clean ruthenium (0001) surface, (ethylcyclopentadienyl)(pyrrolyl)ruthenium adsorbed on a full inhibitor layer of acetylacetone (enol) (bound by Hacac → C5H7O2* + ½ H2; 2.5 per nm²), less one molecule per cell,, supercell area of 1.57 nm² by r²SCAN+rVV10 → nearest-neighbour distance from the molecule's N to surface Ru 2.23 Å, height of the precursor's Ru relative to the undisturbed layer's topmost non-H atom 1.6 Å, net Bader charge on the adsorbed molecule 0.05 e
zinc blende gallium(III) phosphide, interstitial Ga (Ga_i), charge +2, spin 1/2, about Td symmetry, nucleus: P with 5 Ga at 2.41 to 2.46 Å, 2.41 Å from the atom with the most spin, mean of 4 alike by r²SCAN on HSE06 geometries → site spin magnetisation (Voronoi-cell integration) 0.036 electrons
LiNbO3 (LN) (R3c), LiNbO3 structure, under uniaxial compressive stress along [0001] by r²SCAN → relative volume change at 12% compressive strain -5.6 %, relative volume change at 14% compressive strain -6.8 %, relative volume change at 16% compressive strain -8.2 %
aluminum diffusion along the coincidence-site-lattice interface between copper (111) and nitrogen-terminated TiN(111), 4:3 surface unit cells, twist angle 30°, in-plane strain in TiN of -2.4% and -2.4% by r²SCAN (remark: this method missed its lab check; an idealized interface) → relative energy of substitutional Al, referenced to the most stable Al state there 0.00 eV, excess energy of the Al_Cu–V_Cu defect complex over the most favorable Al state there 0.11 eV
gaseous HI, name: hydrogen iodide by B2GP-PLYP-D3(BJ)//ωB97X-D3(BJ) (remark: not checked against measurements) → adiabatic IE 10.18 eV, AEA to a weakly bound anionic complex of fragments 0.18 eV
SiO2 on Si(001) under 1.5% biaxial tension, Si atom (bonded to 4 Si at 2.36 to 2.43 Å; 0.5 Å into the Si from the interface) in a stack by HSE (remark: one small model of the interface) → silicon partial atomic charge (IAO scheme, ground state) -0.18 e
gas-phase EI fragmentation IrOCl + e⁻ → [IrO]⁺ + Cl + 2e⁻ by r²SCAN-D4//ωB97X-D3(BJ) (remark: not checked against measurements) → thermochemical threshold at 0 K 13.46 eV
gaseous HfF4, 10 Pa in 100 Pa N2 by CCSD(T)//PBE0-D3(BJ) (remark: not checked against measurements) → log10 of the monomeric fraction of all formula units in equilibrium at 100 °C -1.7, log10 of the monomeric fraction of all formula units in equilibrium at 200 °C -0.2, log10 of the monomeric fraction of all formula units in equilibrium at 300 °C 0.0, log10 of the monomeric fraction of all formula units in equilibrium at 400 °C 0.0
RuAl (ruthenium aluminide) (Pm-3m), Mn diffusion via vacancies, Ru-substitutional, in a pair with V_Ru, rich limits at Δμ_i = 0 or zero vacancy formation energy, whichever is reached first, without other compounds by optB86b-vdW on r²SCAN geometries (remark: the same calculation in r2SCAN missed its lab check; an upper bound; diffusion in real samples may be far faster) → diffusion activation energy at the equilibrium vacancy concentration under Ru-rich conditions 3.84 eV, diffusion activation energy at the equilibrium vacancy concentration under Al-rich conditions 2.59 eV
O-vacancy defect near the interface between SiO2 and GaN(1-100), layer: amorphous SiO2, distance from interface 2: 3.5 Å, bonded atoms: 2 Si by TASK (remark: one site in one model; the same calculation in HSE06 missed its lab check) → effective electron correlation energy, U_eff, of the defect in charge state +1 -1.34 eV
180° wall between polar domains on the (21-30) plane of wurtzite Al0.500Ga0.500N, IDB* with kinks 2.5 u.c. apart, migration step = shift of the existing kinks, one random sample, N = 216 sites by r²SCAN+rVV10 → average aluminum bond length within a domain 1.892 Å, average gallium bond length within a domain 1.943 Å, average length of the bonds formed by Al at the domain boundary 1.887 Å, average length of the bonds formed by Ga at the domain boundary 1.935 Å
β-Si3N4(0001) surface with 6.0 NH2/nm² and 6.0 NH/nm², reaction N-TaCl4* + NH3 → N-TaCl3(NH2)* + HCl (co-reactant's ligand exchange; following N-H* + TaCl5 → N-TaCl4* + HCl; the grafted Ta is bonded to one N of the surface; one surface proton has also moved), surface supercell of 1.50 nm² by ωB97M-V//r²SCAN+rVV10 (remark: not checked against measurements; other bonds change too) → reaction energy ΔE, separated reactants → separated products 0.90 eV, reaction energy from separated reactants to adsorbed products, before desorption 0.15 eV, desorption energy of the volatile product 0.75 eV
Al2O3-covered, cation-terminated In0.5Ga0.5As(001), Al atom (bonded to 3 O at 1.79 to 1.86 Å and 1 Al at 2.69 Å; 1.6 Å from the defect's centre; 5.4 Å into the amorphous Al2O3 from the interface) at an O vacancy (charge 0; 5.8 Å into the amorphous Al2O3 from the interface) in a stack by HSE (remark: one small model of the interface; the alloy is an ordered stand-in) → aluminum partial atomic charge (IAO scheme, ground state) 0.92 e
aqueous cleavage of the Si-N bond of Si(OH)3-NHSiH3 (a cluster model of silicon nitride) by NH2OH (by its O), 3 added explicit waters, c(etchant) = 1 mol/L, along the associative path by ωB97M-V/SMD//B3LYP-D4 (remark: this method missed its lab check) → electronic energy of the post-reaction complex with respect to the separated reactants -56.4 kJ mol⁻¹
clean (10-10) surface of AlN, Br atom (bonded to Al of the surface) of reacted HBr (split into Br (on Al) and H (on N)), 1.08 nm⁻² coverage by HSE06 ΔSCF on r²SCAN+rVV10 geometries (remark: not checked against measurements; other products may be lower) → Br 3d5/2 XPS chemical shift referenced to the Br atom bonded to H in the free HBr molecule -3.76 eV
Ir (iridium) (Fm-3m), freestanding 0.68 nm (110) film, 5 layers of atoms, upper face decorated with ordered hydrogen adatoms at an areal density of 9.5 nm⁻² by r²SCAN (remark: magnetic here, unlike the bulk, perhaps spuriously) → adsorption height of H relative to the highest film atom 1.16 Å, shortest H–Ir adsorbate–substrate distance 1.79 Å
monoclinic hafnium dioxide (P2_1/c), Co interstitial (Co_i), overall spin moment 1 μB when the defect charge is 0, 0 μB when it is -1 by HISS (remark: a lower electronic state was found; such values missed their lab check) → Franck–Condon energy E_FC in final charge state 0, from the ground-state geometry of initial charge state -1 1.03 eV, HR factor, q = 0, starting at the q = -1 geometry 30, effective phonon energy at charge 0, 0/-1 configuration coordinate 28 meV, Franck–Condon energy E_FC in final charge state -1, from the ground-state geometry of initial charge state 0 1.06 eV, HR factor, q = -1, starting at the q = 0 geometry 30, effective phonon energy at charge -1, 0/-1 configuration coordinate 29 meV
wurtzite GaN with Mg on 25% of the cation sites and Ti on 25% of the cation sites, stress-free, one quasi-random Ga24Mg12Ti12N48 cell, uniform polarization reversal through the layered hexagonal structure by r²SCAN+rVV10 → average anion displacement relative to the cations 1.179 Å, path-averaged Z* per anion -3.00 e
non-crystalline In–Ga–Zn oxide with [In]:[Ga]:[Zn] = 5:1:3, O atom (bonded to 3 In and 1 Ga; 3.72 Å from the defect) at interstitial H (charge +1; as a hydroxyl; nearest metals Zn at 2.4 Å, In at 2.5 Å, In at 2.8 Å, In at 3.0 Å and In at 3.1 Å) by r²SCAN (remark: such values missed their lab check; a learned potential made the glass; the sign means little, as η is near 1) → ¹⁷O quadrupole coupling C_Q (eQV_zz/h) -2.64 MHz, asymmetry η_Q of the quadrupole coupling tensor 0.90
Si(NCO)4 adsorbate on the clean (111) surface of copper, non-dissociative adsorption, θ = 1.14 nm⁻² by r²SCAN+rVV10 → shortest nonbonded N···Cu distance between adsorbate N and surface Cu 3.00 Å
gaseous ZnEt(NMe2), name: (dimethylamido)(ethyl)zinc by binary-encounter-Bethe (BEB) theory on Hartree-Fock orbitals with an ωB97M-V threshold (remark: not checked against measurements) → total electron impact ionisation cross-section at 50 eV 15.5 Å², total electron impact ionisation cross-section at 70 eV 16.5 Å², total electron impact ionisation cross-section at 100 eV 16.2 Å², total electron impact ionisation cross-section at 200 eV 13.2 Å², total electron impact ionisation cross-section at 500 eV 8.04 Å², total electron impact ionisation cross-section at 1000 eV 4.99 Å²
diamond cubic Si (Fd-3m), Ge on Si's site next to a vacancy of Si, net spin 0 μB at charge 0 and 1 μB at charge -1, in a metastable form at charge -1 by HISS (remark: the spin is unsure; a lower electronic state was found; such values missed their lab check) → emission FWHM at 0 K for electron capture in charge state 0 0.13 eV, PL band width W(0 K) for hole capture by the -1 state 0.12 eV
isolated neutral Ti–Cr diatomic system, lowest-energy state found, classical scattering from the repulsive branch, as a function of c.m. collision energy by scalar-relativistic LDA (remark: not checked against measurements) → diffusion cross section at 100 eV 2.78 Å², diffusion cross section at 300 eV 1.76 Å², diffusion cross section at 1000 eV 0.975 Å², diffusion cross section at 3000 eV 0.476 Å²
reaction CoCp(CO)* → Co(Cp)* + CO* on Co/Si-terminated CoSi(100) by RPBE//rev-vdW-DF2 (remark: this method puts whole depositions too far uphill) → reaction energy with each species adsorbed separately -0.76 eV
gas-phase EI fragmentation SnF2 + e⁻ → [SnF]⁺ + F + 2e⁻ by CCSD(T)//ωB97X-D3(BJ) (remark: not checked against measurements) → thermochemical threshold at 0 K 12.50 eV
Al,Ge-codoped polar orthorhombic (Pca2_1) ZrO2 with Al on 6.25% and Ge on 3.12% of the cation sites and compensating vacancies on 1.56% of the O sites, relaxed lattice parameters and positions (zero stress), one Zr29Al2GeO63 SQS, no configurational averaging by HSE06 on r²SCAN+rVV10 geometries (remark: not checked against measurements; the polar phase is strongly distorted) → theoretical energy gap (counting any defect levels) 5.19 eV
the gas-phase dissociative electron attachment e⁻ + WO2Br2 → WOBr2 + O⁻ by PBE0-D3(BJ)//ωB97X-D3(BJ) (remark: not checked against measurements; a ground state's spin is unsure) → thermochemical threshold at 0 K 5.50 eV
adsorbate-free Co(0001), O atom (bonded to 3 Co of the surface; one of 2 alike) of reacted O2 (split into 2 × O (on Co)), 1.19 nm⁻² coverage by r²SCAN+rVV10 (remark: other products may be lower) → distance from O to the nearest surface Co atom 1.85 Å, max. O-Co bond length (adsorbate-substrate) 1.86 Å, height relative to the topmost heavy atom of the surface before adsorption 1.2 Å
InAs (F-43m), Sb on In's site at the intrinsic stacking fault on (111), charge 0, relative to its site in the bulk by PBEsol on rescaled r²SCAN geometries (VASP) (remark: not checked against measurements) → segregation energy in a hexagonally stacked layer 0.4 Å from the fault centre towards the cation face -0.071 eV, site energy at 3.1 Å from the fault center toward the anion face (hexagonal stacking) -0.015 eV
amorphous ternary oxide containing indium and zinc in a mole ratio of 1 to 2, In atom (bonded to 6 O at 2.09 to 2.54 Å), pristine, quenched model 2 by LAK on r²SCAN geometries (remark: such values missed their lab check, which had only other elements; a learned potential made the glass) → ¹¹⁵In quadrupolar coupling constant C_Q -171 MHz
gaseous Ir(SiH3)(CO), name: carbonyl(silyl)iridium by ωB97M-V//ωB97X-D3(BJ) (remark: not checked against measurements; includes a large, rough spin-orbit shift) → electron affinity E(optimized neutral) − E(optimized anion) 2.19 eV
clean molybdenum (110) surface, MoCl5 adsorbed on a full inhibitor layer of HCOOH (bound by HCOOH → CHO2* + ½ H2; 7.2 per nm²), less one molecule per cell,, 1.54 nm² slab cell, gas phase at 10 Pa by transition-state theory on r²SCAN+rVV10 (remark: not checked against measurements; with estimated vibrations) → base-10 logarithm of the equilibrium fractional coverage of the intact adsorbate at 400 °C, without reactions 0.0